Calculated properties

Task: estimate the GGA-PBE result for Pt₂GeSi (Pmc2₁, No. 26) (+1.5% shear strain between [100] and [001]).
Answer: mean NN distance 2.447 Å, shortest Si–X distance (X in the first shell) 2.404 Å and longest Si bond length in the first coordination shell 3.006 Å

Q: What does MS2 give for CuSbS₂ (R-3m, No. 166) (remark: doubtful: it includes the strain energy of another functional's geometry)?
A: The heat of formation is -0.06 eV per atom.
Measurements on CuSbS2 (Pnma) find a formation enthalpy of -119 kJ/mol (298 K, EMF).

Task: estimate the GGA-PBEsol result for Ga₃Al₃N₂As₄ (P3m1, No. 156) (on the lattice of In3Al3N2As4).
Answer: electronic DOS in a window of about ±0.4 eV centered on the Fermi energy 0.119 states/eV per atom

Q: What does LDA give for Sr₅As₃H (P6₃/mcm, No. 193)?
A: The computed minimum direct band gap is 0.567 eV.

Q: What does GGA-PBE give for Mg₆PAs₃ (R-3m, No. 166)?
A: The direction-averaged hole mass mh (harmonic mean) is 0.461 m_e.

Q: What does GGA-PBE give for In2GaAlO6 (Cm)?
A: The direction-averaged hole mass mh (harmonic mean) is 2.451 m_e.

Task: estimate the GGA-PBE result for Fe₇Ni (Im-3m, No. 229) (-0.8% biaxial strain in the (111) plane).
Answer: electronic DOS in a window of about ±0.2 eV centered on the Fermi energy 0.999 states/eV per atom, near-EF spin polarization -19.29 %, highest spin moment of any atom 2.544 μ_B, total energy per atom referenced to zero strain 1.710 meV/atom and half-trace of the in-plane stress tensor (compression negative) -2.747 GPa

Q: What does mBJ give for InGa4AlN6 (Cm)?
A: The computed band-gap energy is 2.54 eV.

Task: estimate the GGA-PBEsol result for MnPtNi₂ (Cmmm, No. 65) (remark: not the ground state).
Answer: volume 12.3 Å3/atom

Q: What does LDA give for B₂NP (P-6m2, No. 187) (remark: without LO-TO splitting)?
A: The ω_max(Γ) is 1366 1/cm.

Task: estimate the PBE+D3(BJ) result for NbW₃S₈ (P-6m2, No. 187) (-3% biaxial strain in the (0001) plane).
Answer: computed band-gap energy 0.00 eV

Q: What does GGA-PBEsol give for a free-standing 2D crystal of SbVC₂?
A: The a-axis length is 3.264 Å, the mean NN distance is 1.991 Å and the separation of the outermost nuclei along the surface normal is 3.396 Å.

Q: What does r²SCAN give for KNbS₃ (R3m, No. 160)?
A: The direction-averaged hole mass mh (harmonic mean) is 0.659 m_e.

Q: What does TPSS give for Pt₂CuAl₅ (Pm, No. 6)?
A: The electronic DOS in a window of about ±0.2 eV centered on the Fermi energy is 0.300 states/eV per atom.

Q: What does GGA-PBEsol give for VNbO4 (I-4m2) (spins alternating (110) planes)?
A: The highest spin moment of any atom is 1.112 μ_B and the ΔE with respect to the FM-initialized state is 123.0 meV per V atom.

Q: What does r²SCAN+D3(BJ)-ATM give for TaNbS₅ (P1, No. 1)?
A: The direction-averaged hole mass mh (harmonic mean) is 1.626 m_e.

Q: What does GGA-PBE give for Zn₈S₇Se (P3m1, No. 156)?
A: The a-axis length is 3.871 Å, the cell length c is 25.32 Å, the crystal density is 4.177 g/cm^3, the mean NN distance is 2.362 Å, the shortest Zn–X distance (X in the first shell) is 2.347 Å and the longest Zn bond length in the first coordination shell is 2.473 Å.

Q: What does GGA-PBEsol give for ZrTiSi₂ (P2₁/m, No. 11) (-4.5% biaxial strain in the (100) plane, other dimensions held)?
A: The mean NN distance is 2.450 Å, the shortest Si–X distance (X in the first shell) is 2.343 Å and the longest Si bond length in the first coordination shell is 2.840 Å.

Task: estimate the r²SCAN result for InCu₇O₄ (C2/m, No. 12) (-2% biaxial strain in the (001) plane).
Answer: a-axis length 6.228 Å, cell length b 5.849 Å, cell length c 9.398 Å, crystal density 6.147 g/cm^3, mean NN distance 1.884 Å and shortest Cu–X distance (X in the first shell) 1.819 Å

Q: What does GFN1-xTB (tight binding) give for SnSi₃ (R3m, No. 160) (+1.5% uniaxial strain along [11-20])?
A: The min. optical phonon freq. at Γ (imag. as negative) is 56.70 1/cm.

Q: What does GGA-PBEsol give for Ta₂CrSi₆ (C222, No. 21)?
A: The electronic DOS in a window of about ±0.2 eV centered on the Fermi energy is 0.396 states/eV per atom.

Q: What does MACE-MPA-0 (machine-learned potential) give for CoPd₂Pt (Cm, No. 8)?
A: The G_Hill is 72.65 GPa, the VRH Young's modulus is 193.3 GPa, the Voigt-Reuss-Hill Poisson ratio ν_VRH is 0.330, the polycrystalline longitudinal elastic wave velocity vl is 4.641 km/s, the shear sound speed (polycrystalline) is 2.337 km/s and the Debye temperature from elastic constants is 319.4 K.

Task: estimate the PET-OMat-S (machine-learned potential) result for Ag3PS3 (R3c) (remark: without LO-TO splitting).
Answer: ω_max(Γ) 415 1/cm

Q: What does GGA-PBEsol give for Sc₃InN₄ (P4/mmm, No. 123) (+2% uniaxial strain along [100])?
A: The volume is 11.7 Å3/atom.

Q: What does GGA-PBE give for Ni21B6Ge2 (Fm-3m)?
A: The heat of formation is -0.28 eV per atom.

Task: estimate the GFN1-xTB (tight binding) result for Ga₄P₃As (Cm, No. 8) (-3% uniaxial strain along [010]).
Answer: volume 22.5 Å3/atom

Q: What does rev-vdW-DF2 give for Ge₂S₃Se (P3m1, No. 156)?
A: The volume is 20.6 Å3/atom.

Q: What does GGA-PBE give for half-Heusler LuNiBi (F-43m, No. 216)?
A: The polycrystalline longitudinal elastic wave velocity vl is 3.636 km/s, the shear sound speed (polycrystalline) is 2.093 km/s and the Debye temperature from elastic constants is 246.0 K.

Task: estimate the HSE result for Cd₂SeTe (R3m, No. 160).
Answer: computed band-gap energy 1.09 eV

Task: estimate the SevenNet-l3i5 (machine-learned potential) result for TlAlH₄ (P4/mmm, No. 123).
Answer: volume 12.7 Å3/atom

Q: What does r²SCAN give for GaAlN₂ (Cm, No. 8)?
A: The computed minimum direct band gap is 3.254 eV.

Q: What does LAK give for Hg₂PbP₂ (Cmcm, No. 63)?
A: The computed band-gap energy is 0.00 eV.